crystal, case, functional, clamped-ion term e33^(0) [C/m2], internal-relaxation part of the piezoelectric stress coefficient e33 [C/m2], elastic constant C33 without internal-strain relaxation [GPa]
Al-doped wurtzite Ga0.75Sc0.25N with Al on 25% of cation sites, "zero stress, single Ga24Sc12Al12N48 SQS, monodomain state", r2SCAN+rVV10, -0.77, 2.52, 386